## amorphous gallium-zinc oxide (1:2 Ga:Zn), O atom (bonded to 1 Ga and 2 Zn; to 2 Ga and 2 Zn without the defect; 3.09 Å from the defect) at interstitial H (charge -1; as H on metal; nearest metals Zn at 1.6 Å, Zn at 1.8 Å, Ga at 2.8 Å, Ga at 2.9 Å and Ga at 3.1 Å)
HSE06 on r2SCAN geometries results
remark: such values missed their lab check; a learned potential made the glass; usually not the lowest form at this charge
¹⁷O quadrupole coupling C_Q (eQV_zz/h): -3.49 MHz

## MgO (magnesia), As interstitial (As(i)), q = +3, n_def = 1 × 10²⁰ cm⁻³, no scattering by free carriers
PBEsol (partly with r2SCAN force constants) + T-matrix and Boltzmann transport results
remark: the same calculation in r2SCAN missed its lab check on dopants that give free carriers; the defect's scattering is probably a little low
lattice thermal conductivity reduction at 300 K: 47 %
additional thermal resistivity at 300 K: 16 m K/kW

## manganese-doped HfO2 in the polar Pca2_1 phase, Mn on 3.12% of cation sites with compensating V_O on 1.56% of O sites, cell and ions relaxed to zero stress, single Hf31MnO63 SQS cell, single-domain state, 1 along the long axis, 3 along P measured from the fluorite phase
r2SCAN meta-GGA results
remark: not checked against measurements
elastic constant C44: 90 GPa
elastic constant C55: 85 GPa
elastic constant C66: 125 GPa

## charge-compensated Ni-doped tetragonal HfO2 (P42/nmc) with Ni on 9.38% of cation sites and vacancies on 4.69% of O sites, zero external stress, random alloy modelled by one Hf29Ni3O61 SQS
r2SCAN+rVV10 results
remark: not checked against measurements; the tetragonal cell is distorted, and is tetragonal only on average
mean optical dielectric constant: 4.74

## reaction Ni(cyclo[CCHCHCHCH])(NO)* → Ni(NO)* + cyclo[CCHCHCHCH]* on Ni/Si-terminated NiSi(111)
optB88-vdW//rev-vdW-DF2 results
remark: the same calculation in rev-vdW-DF2 missed its lab check
activation barrier relative to the adsorbed reactant: 1.16 eV

## wurtzite AlN with 16.7% Lu on the cation sublattice, (0001) film, +1% epitaxial strain, one Al40Lu8N48 SQS supercell, single-domain state
DFT-LDA results
remark: not checked against measurements
elastic constant C11: 318 GPa
elastic constant C12: 137 GPa
elastic constant C13: 125 GPa
elastic constant C33: 254 GPa
elastic constant C44: 105 GPa

## H2 adsorbed on the (0001) face of ruthenium already covered with 2.5 cyclopentadienyl ligands per square nanometer, simulation cell of 1.59 nm² in the surface plane
r2SCAN+rVV10//rev-vdW-DF2 results
remark: the same calculation in rev-vdW-DF2 missed its lab check on clean surfaces; an adsorbed state may be short-lived
ΔE_ads (negative for stable adsorption): -0.59 eV

## GaN (gallium(III) nitride), Mg interstitial (Mg(i))
HSE06 + a hydrogenic model with r2SCAN's band mass results
remark: a lower state may be missing; the host's gap may be too narrow; this method missed its lab check
(2+/+) double donor level above the valence band: 3.10 eV
(2+/+) double donor level below the conduction band: 0.11 eV
(+/0) donor level above the valence band: 3.19 eV
(+/0) donor level below the conduction band: 0.03 eV

## InGaZnO4 in P2/m, Sn on In's site next to a vacancy of O, with its cations ordered, on the In site with 6 O neighbours at a mean 2.19 Å and the O site with 1 Ga + 3 In neighbours at a mean 2.15 Å, net spin 0 μB at charge +3 and 1 μB at charge +2, in a metastable form at charge +2
HSE06 + one-dimensional multiphonon theory results
remark: one charge is never the lowest (negative U); the pair isn't bound at some charges; one vibration describes it poorly; from an extrapolated curve; near or past the s-wave limit, so it only shows fast capture; such values missed their lab check badly, and real capture can be far faster
direct MPE electron capture cross section at 300 K (initial charge +3): 4.1e-12 cm²
direct MPE electron capture cross section at 150 K (initial charge +3): 3.9e-12 cm²
direct MPE electron capture cross section at 450 K (initial charge +3): 4e-12 cm²
electron capture coefficient C_n at 300 K by direct multiphonon capture, initial charge state +3: 9.7e-05 cm³/s
activation energy of the electron capture cross-section near 300 K, charge state +3: 0.00 eV

## TiO2 in the rutile structure with Si occupying 4 of the Ti sites in 8 formula units, one special quasirandom structure, stress-free, Cm, axes referred to ideal rutile with a ≤ b, single-domain state at 0 K, strain held fixed
DFT-LDA results
remark: the same calculation in r2SCAN+rVV10 missed its lab check; the cell is polar, so this may be a frozen ferroelectric's response; undoped rutile TiO2 comes out much too soft
mean zero-frequency dielectric permittivity ε(0): 31.7
static dielectric constant along a: 32.0
b-axis static dielectric constant: 32.0
static dielectric constant along c: 31.0

## the gas-phase protolysis Ru(CH3)Cp(CO)2 + HI → RuCpI(CO)2 + CH4
transition-state theory with Eckart tunneling on ωB97M-V//ωB97X-D3(BJ) results
remark: this method missed its lab check on rates
log₁₀ of the rate coefficient in cm³ molecule⁻¹ s⁻¹ at 100 °C in the high-pressure limit: -22.7
log₁₀ of the rate coefficient in cm³ molecule⁻¹ s⁻¹ at 200 °C in the high-pressure limit: -20.8
log₁₀ of the rate coefficient in cm³ molecule⁻¹ s⁻¹ at 300 °C in the high-pressure limit: -19.5
log₁₀ of the rate coefficient in cm³ molecule⁻¹ s⁻¹ at 400 °C in the high-pressure limit: -18.6

## gas-phase reaction BeBr2 → BeBr + Br
a collision-limit estimate on r2SCAN-D4//PBE0-D3(BJ) results
remark: not checked against measurements
upper bound on log10(k∞/s⁻¹) at 200 °C: -34.2
upper bound on log10(k∞/s⁻¹) at 300 °C: -25.3
upper bound on log10(k∞/s⁻¹) at 400 °C: -19.2

## a-SiO2 (4.1 OH/nm²), reaction O-H* + Zr(NMe2)4 → O-Zr(NMe2)3* + HNMe2 (Zr(NMe2)4 = tetrakis(dimethylamido)zirconium) at a full inhibitor layer of (dimethylamino)trimethylsilane (bound by SiMe3(NMe2) + H* → SiC3H9* + C2H7N; 2.8 per nm²), less one molecule per cell,, lateral cell area: 1.45 nm²
ωB97M-V//r2SCAN+rVV10 results
remark: not checked against measurements; from a constrained structure, not a true saddle; one patch of a glass that a learned potential made; the slab has a lower form
E_TS relative to the separated reactants: -0.71 eV
E_a from the adsorbed state: 0.14 eV

## bare TiN(100), reaction RuO4 → RuO4* (between the inhibitors) at a full inhibitor layer of benzotriazole (bound by benzotriazole → C6H4N3* + ½ H2; 5.0 per nm²), 1.78 nm² cell
r2SCAN+rVV10 results
remark: not checked against measurements; the top may be a constrained point on the way into the layer
E_TS relative to the separated reactants: 2.01 eV

## the reaction CCHCHCHC* → CHCHC* + CHC* on Si-terminated TaSi2(10-12)
harmonic transition-state theory on optB88-vdW//rev-vdW-DF2 results
remark: the same calculation in rev-vdW-DF2 missed its lab check on barriers; the surface itself rearranges
log10 of the forward rate coefficient in s⁻¹ at 200 °C: 4.7
log10 of the forward rate coefficient in s⁻¹ at 300 °C: 6.1
log10 of the forward rate coefficient in s⁻¹ at 400 °C: 7.2
300 °C reverse rate constant per site at unit coverages, log10(k/s⁻¹): -0.5

## gas-phase dissociative electron capture by [SnF4(py)] producing [SnF4]⁻ and neutral pyridine, py: pyridine
r2SCAN-D4//ωB97X-D3(BJ) results
remark: not checked against measurements
thermochemical reaction threshold ΔE(0 K): -1.19 eV

## baddeleyite-type hafnium dioxide, Gd substitutional on Hf (Gd(Hf)), μ_i = μ_i(pure element) for every species
rev-vdW-DF2 with HSE06 band edges results
remark: the guest's 4f shell is frozen; not checked against measurements
ΔH_f (E_F = E_VBM + E_g/2): 1.26 eV
ground-state defect charge for E_F − E_V = E_g/2: -1 e

## tetragonal (P42/nmc) HfO2 with Sr on 9.38% of the cation sites and compensating vacancies on 4.69% of the O sites, stress-free, one quasi-random Hf29Sr3O61 cell
DFT-LDA results
remark: the same calculation in r2SCAN+rVV10 missed its lab check; the tetragonal cell is distorted, and is tetragonal only on average
mean static dielectric constant at fixed strain: 25.8
lowest eigenvalue of the clamped static dielectric tensor: 23.0
intermediate principal low-frequency dielectric constant at constant strain, ionic plus electronic: 25.5
maximum principal value of the clamped static dielectric tensor (constant strain): 28.9

## isolated He⁰–Zn⁰ atom pair, lowest electronic state found, relative to the separated-atom limit
scalar-relativistic LDA results
remark: not checked against measurements
E_int at R = 0.25 Å: 791.5 eV
E_int at R = 0.3 Å: 511.5 eV
E_int at R = 0.35 Å: 345.9 eV
E_int at R = 0.4 Å: 243.7 eV
E_int at R = 0.45 Å: 177.7 eV
E_int at R = 0.5 Å: 133.2 eV

## Hf0.5Zr0.5O2 in the non-polar Pbcn phase with W substituting on 6.25% of cation sites and cation vacancies on 3.12% of cation sites compensating the charge, zero external stress, random alloy modelled by one Zr15Hf14W2O64 SQS
r2SCAN+rVV10 results
average effective coordination number of O: 2.8
mean bond distance of O to its bonded neighbours: 2.071 Å

## hydrolysis of the Al–O bond in the Al2O3 cluster model AlF2(H2O)-OAl(OH)2(H2O) by H2O in aqueous solution, pure-water hydrolysis, 3 explicit water molecules added
PBE0-D3(BJ)/SMD//B3LYP-D4 results
remark: this method missed its lab check; the change with temperature is unreliable; the metal has fewer neighbors than in many solids, so may react far more easily than its film; the metal may hold too few waters; ωB97M-V's barriers on metals are below measured ones; forms with a further bridge, which can be much lower, were left out
log10 of the reaction rate per bond in 1/s from the Eyring equation for pure water at 80 °C: 5.7
log10 of the reaction rate per bond in 1/s from the Eyring equation for pure water at 160 °C: 6.9

## dissociation of SiF3I into SiF3 and I in the gas phase
ωB97M-V//ωB97X-D3(BJ) results
remark: not checked against measurements
D_0: 3.38 eV

## the reaction CH2CHCHC* → CHCHCHC* + H* on Ru/Si-terminated CsCl-type RuSi(110)
rev-vdW-DF2 results
C-H separation at the saddle point for the dissociating bond: 1.64 Å
magnitude of the imaginary frequency at the transition state in the rigid-slab approximation: 776 1/cm
Bader charge on the adsorbate in the transition state (net): -1.52 e
ZPE correction to E_a,fwd: -0.16 eV

## polar orthorhombic (Pca21) ZrO2 with Y on 12.5% of the cation sites and compensating vacancies on 3.12% of the O sites, with the dopants filling adjacent cation planes in turn, normal to the polar phase's b axis, stress-free, Zr28Y4O62 cell
r2SCAN+rVV10 results
remark: the polar phase is strongly distorted
average Born effective charge of Y: 4.02 e
average Born effective charge of Zr: 5.30 e
average Born effective charge of O: -2.65 e